First-principles data

Within rev-vdW-DF2, adsorbed ethanol on the bare (111) surface of rhodium (undissociated, 1.01 molecules/nm²) is found to have a length of the shortest adsorbate-to-surface O-Rh bond of 2.25 Å.